Calculated properties

crystal; symmetry; system; theory; remark; result
amorphous multicomponent oxide with In, Ga and Zn cations in a mole ratio of 4:1:1; -; "Zn atom (bonded to 4 O; 3.85 Å from the defect) at interstitial H (charge -1; as H on metal; nearest metals In at 1.8 Å, Zn at 2.0 Å, In at 2.6 Å, Ga at 3.0 Å and Ga at 3.2 Å)"; LAK on r2SCAN geometries; "such values missed their lab check; a learned potential made the glass; usually not the lowest form at this charge"; nuclear quadrupole coupling constant C_Q of ⁶⁷Zn 24.0 MHz
amorphous ZrSiO4; -; reaction Si-O + NH3 → Si-NH2 + H-O of one molecule with one Si-O bond, at one 1.64 Å bond picked as typical, with the attacked Si bonded to 4 O, and the leaving O to 2 Si at an angle of 120° to the bond; rev-vdW-DF2 on r2SCAN+rVV10 geometries; "the same calculation in r2SCAN+rVV10 missed its lab check on reaction energies; a learned potential made the glass; other bonds change too; the search is unsure in glasses with a metal"; overall reaction energy from the free gas molecule and guest-free glass to the product (negative if downhill) 1.06 eV
HfF4* + SiH3* → HfF3* + SiH3F* on Si-terminated HfSi(210), indexed in the b < c < a setting; -; -; rev-vdW-DF2; this method puts whole depositions too far uphill; ΔE of reaction with adsorbates at infinite separation 0.69 eV
EtSH adsorbed on bare diamond(100), with symmetric dimers (2×1); -; coverage 0.99 per nm², reacted: split into C2H5S (on C) and H (on C), 1 S-H bond opened; HSE06-D3//r2SCAN+rVV10; "the same calculation in r2SCAN+rVV10 missed its lab check; other products may be lower"; energy change on reactive adsorption of the gas-phase molecule (negative if exothermic) -3.84 eV
amorphous In-Ga-Zn oxide (In:Ga:Zn = 2:3:1); -; "O atom (bonded to 3 In and 1 Zn; 2.73 Å from the defect) at an O vacancy holding two H (charge 0; as two H on metals; the missing O was bonded to 1 In and 2 Ga; nearest metals Ga at 2.0 Å, In at 2.1 Å, Ga at 2.5 Å, In at 3.0 Å and Ga at 3.4 Å)"; HSE06 on r2SCAN geometries; "such values missed their lab check; a learned potential made the glass"; oxygen-17 quadrupolar coupling C_Q -1.70 MHz
Ga3AlP4; P-43m; manganese-for-gallium substitution (Mn_Ga), an ordered alloy, in the growth that favours it most, with chemical potentials relative to the elements of -1.01 eV for Mn and -0.84 eV for Ga; r2SCAN with HSE06 band edges; "the defect may not keep this charge in a larger cell; not checked against measurements"; "formation energy in the +2 charge state with the Fermi level at the valence band maximum 1.29 eV; formation energy in the -2 charge state with the Fermi level at the valence band maximum 4.63 eV"
Mo(CO)6 adsorption on GaN(0001) covered by NH2 on 0.75 and NH3 on 0.25 of the top Ga atoms; -; coverage 0.95 per nm², intact; r2SCAN+rVV10; the slab has an unscreened polarization field; "net charge of the adsorbed species by Bader partitioning -0.03 e; VL shift upon adsorption 0.04 eV"
O vacancy with added 2 H near the interface of La-doped HfO2/SiO2 on Si(001); -; 0.2 Å into the amorphous HfO2 from interface 2, the first interface of SiO2 with HfO2; r2SCAN meta-GGA; "one site in one model; includes a wider rearrangement of the stack; a lower structure may be missing; not checked against measurements"; "passivation energy gain relative to 2 free H atoms (positive = bound), for charge +2 both with and without the added atoms 4.35 eV; binding energy of 2 H atoms with respect to free atoms, positive for bound, Fermi level at the middle of the Si band gap 4.35 eV; dissociation energy into 2 free H atoms, Fermi level at the CBM of Si 4.69 eV"
otherwise Cl-covered Ge(001)-2×1; -; band of the Ge-H stretch of GeH bonded to three Ge (one mode per cell) at the reacting site after the step SiH4(g) → SiH3* + H* (at the two atoms of one dimer (bare Ge and bare Ge)), 2.6 nm² cell; rev-vdW-DF2; "not checked against measurements; the product may have lower forms"; IR intensity per cell with the field normal to the surface 3.7 km/mol
clean m-ZrO2(-111); -; C atom (bonded to 3 H and Al) of intact adsorbed AlMe2Cl, coverage 0.75 per nm²; r2SCAN on r2SCAN+rVV10 geometries; -; "Bader effective charge of carbon in the ground state -0.75 e; Bader charge on core-ionised C, counting the hole's positive charge -1.36 e; increase in the adsorbate's Bader electron population with the core hole (an overestimate of the charge transfer) 0.11"
bare (001) surface of C54-TiSi2; -; "surface Ti atom (bonded to 8 Si, and to Cl of the adsorbate; 0.1 Å above the adsorbate-free surface's top heavy atom; one of 2 alike) beside intact adsorbed WCl5, coverage 0.64 per nm²"; r2SCAN+rVV10; "the thin slab distorts; the surface is metastable, as it has a lower form; at best metastable, as a reacted form is lower"; "shortest Ti–Si bond 2.60 Å; longest Ti–Si bond 2.84 Å; surface–adsorbate Ti–Cl bond length 2.64 Å"
molybdenum; Im-3m; periodically ordered alloy containing 1 Ru_Mo per 16 Mo lattice sites, neutral Mo15Ru cell of symmetry Pm-3m, in tension along [100], other stresses relaxed; r2SCAN meta-GGA; -; "transverse strain ε_[010] under an applied tensile strain of 1% -0.3 %; transverse strain ε_[010] under an applied tensile strain of 2.5% -0.6 %; transverse strain ε_[010] under an applied tensile strain of 5% -1.3 %; transverse strain ε_[010] under an applied tensile strain of 7.5% -1.9 %; transverse strain ε_[010] under an applied tensile strain of 10% -2.6 %; transverse strain ε_[010] under an applied tensile strain of 11.2% -3.0 %"